DFT results

r²SCAN gives an In atom (bonded to 5 O and 1 H; to 6 O without the defect; 2.02 Å from the defect) at an O vacancy holding two H (charge 0; as two H on metals; the missing O was bonded to 2 In and 2 Zn; nearest metals Zn at 2.0 Å, In at 2.1 Å, In at 2.2 Å, Zn at 2.5 Å and Zn at 3.4 Å) in amorphous indium gallium zinc oxide with an atomic ratio of In:Ga:Zn = 2:1:1 (remark: not checked against measurements; a learned potential made the glass; with the core hole its sign may differ) an initial-state chemical shift of the In 1s binding energy from its mean in the defect-free film of 0.62 eV and a defect-induced initial-state shift in the In 1s binding energy of the same atom of 0.55 eV.

r²SCAN predicts that an In atom (bonded to 7 O; to 6 O without the defect; 3.65 Å from the defect) at an O vacancy (charge 0; the missing O was bonded to 2 Ga and 1 Zn; nearest metals Ga at 1.4 Å, Zn at 1.4 Å, Ga at 2.1 Å, Zn at 3.5 Å and Zn at 3.6 Å) in InGaZnO4 quenched into the amorphous state at 3 K ps⁻¹ (remark: not checked against measurements; a learned potential made the glass; with the core hole its sign may differ) has an initial-state chemical shift of the In 1s binding energy from its mean in the defect-free film of 0.08 eV and a defect-induced initial-state shift in the In 1s binding energy of the same atom of -0.12 eV.

r²SCAN predicts that an In atom (bonded to 6 O; 3.86 Å from the defect) at interstitial H (charge +1; as a hydroxyl; nearest metals Zn at 2.2 Å, Ga at 2.5 Å, In at 2.6 Å, In at 2.9 Å and In at 2.9 Å) in amorphous indium gallium zinc oxide with an atomic ratio of In:Ga:Zn = 3:1:2 (remark: not checked against measurements; a learned potential made the glass; without the cell's charged background, about 0.2 eV higher per unit of positive charge; with the core hole its sign may differ) has an initial-state chemical shift of the In 1s binding energy from its mean in the defect-free film of -0.14 eV and a defect-induced initial-state shift in the In 1s binding energy of the same atom of 0.12 eV.

r²SCAN gives an In atom (bonded to 6 O; 3.91 Å from the defect) at interstitial H (charge +1; as a hydroxyl; nearest metals In at 2.7 Å, In at 2.8 Å, In at 2.8 Å, Ga at 3.0 Å and In at 3.2 Å) in amorphous ternary oxide containing indium and gallium in a mole ratio of 3 to 1 (remark: not checked against measurements; a learned potential made the glass; includes a lasting rearrangement of the glass; without the cell's charged background, about 0.2 eV higher per unit of positive charge; with the core hole its sign may differ) an initial-state chemical shift of the In 1s binding energy from its mean in the defect-free film of 0.41 eV and a defect-induced initial-state shift in the In 1s binding energy of the same atom of -0.03 eV.

r²SCAN gives an In atom (bonded to 5 O and 1 H; to 5 O without the defect; 1.87 Å from the defect) at interstitial H (charge -1; as H on metal; nearest metals In at 1.9 Å, In at 1.9 Å, In at 2.7 Å, In at 2.7 Å and In at 3.4 Å) in amorphous In2O3 (remark: not checked against measurements; a learned potential made the glass; usually not the lowest form at this charge; includes a lasting rearrangement of the glass; without the cell's charged background, about 0.2 eV higher per unit of positive charge; with the core hole its sign may differ) an initial-state chemical shift of the In 1s binding energy from its mean in the defect-free film of 0.56 eV and a defect-induced initial-state shift in the In 1s binding energy of the same atom of 0.31 eV.

r²SCAN predicts that an In atom (bonded to 5 O; 3.69 Å from the defect) at an O vacancy holding one H (charge -1; as H on metal; the missing O was bonded to 2 In and 2 Zn; nearest metals Ga at 1.6 Å, In at 1.6 Å, Zn at 2.1 Å, Ga at 3.2 Å and Zn at 3.4 Å) in amorphous indium gallium zinc oxide with an atomic ratio of In:Ga:Zn = 3:1:1 (remark: not checked against measurements; a learned potential made the glass; it may ionize in a larger cell; metals trap two of the electrons, and in HSE06 such forms are almost never as stable as charge +1; without the cell's charged background, about 0.2 eV higher per unit of positive charge; with the core hole its sign may differ) has an initial-state chemical shift of the In 1s binding energy from its mean in the defect-free film of 0.30 eV and a defect-induced initial-state shift in the In 1s binding energy of the same atom of -0.15 eV.

r²SCAN gives an In atom (with a share of the trapped electrons; neighbours O at 2.14, 2.16, 2.20 and 2.42 Å; nearest metal In at 2.80 Å; 2.84 Å from the defect) at interstitial H (charge -1; as a hydroxyl; nearest metals In at 2.5 Å, In at 2.8 Å, In at 2.8 Å, In at 3.1 Å and In at 3.4 Å) in amorphous ternary oxide containing indium and zinc in a mole ratio of 2 to 1 (remark: not checked against measurements; a learned potential made the glass; metals trap two of the electrons, and in HSE06 such forms are almost never as stable as charge +1; includes a lasting rearrangement of the glass; without the cell's charged background, about 0.2 eV higher per unit of positive charge; with the core hole its sign may differ) an initial-state chemical shift of the In 1s binding energy from its mean in the defect-free film of 0.14 eV and a defect-induced initial-state shift in the In 1s binding energy of the same atom of 0.51 eV.

r²SCAN predicts that an In atom (with a share of the trapped electrons; neighbours O at 2.14, 2.18, 2.39 and 2.49 Å; nearest metal In at 3.20 Å; 1.79 Å from the defect) at an O vacancy (charge 0; the missing O was bonded to 3 In; nearest metals In at 1.8 Å, In at 1.8 Å, In at 3.0 Å, In at 3.2 Å and In at 3.5 Å) in amorphous indium gallium zinc oxide with an atomic ratio of In:Ga:Zn = 10:1:1 (remark: not checked against measurements; a learned potential made the glass; with the core hole its sign may differ) has an initial-state chemical shift of the In 1s binding energy from its mean in the defect-free film of 0.40 eV and a defect-induced initial-state shift in the In 1s binding energy of the same atom of 0.19 eV.

r²SCAN predicts that an In atom (bonded to 6 O and 1 H; to 6 O without the defect; 2.30 Å from the defect) at an O vacancy holding one H (charge -1; as H on metal; the missing O was bonded to 3 In; nearest metals In at 1.7 Å, In at 2.1 Å, In at 2.3 Å, Ga at 3.0 Å and Zn at 3.1 Å) in amorphous indium gallium zinc oxide with an atomic ratio of In:Ga:Zn = 4:2:3 (remark: not checked against measurements; a learned potential made the glass; it may ionize in a larger cell; metals trap two of the electrons, and in HSE06 such forms are almost never as stable as charge +1; without the cell's charged background, about 0.2 eV higher per unit of positive charge; with the core hole its sign may differ) has an initial-state chemical shift of the In 1s binding energy from its mean in the defect-free film of -0.03 eV and a defect-induced initial-state shift in the In 1s binding energy of the same atom of 0.13 eV.

r²SCAN gives an In atom (bonded to 5 O; 2.56 Å from the defect) at interstitial H (charge -1; as a hydroxyl; nearest metals Ga at 2.3 Å, In at 2.4 Å, In at 2.6 Å, Zn at 2.7 Å and In at 2.7 Å) in amorphous indium gallium zinc oxide with an atomic ratio of In:Ga:Zn = 4:1:1 (remark: not checked against measurements; a learned potential made the glass; metals trap two of the electrons, and in HSE06 such forms are almost never as stable as charge +1; without the cell's charged background, about 0.2 eV higher per unit of positive charge; with the core hole its sign may differ) an initial-state chemical shift of the In 1s binding energy from its mean in the defect-free film of -0.03 eV and a defect-induced initial-state shift in the In 1s binding energy of the same atom of -0.03 eV.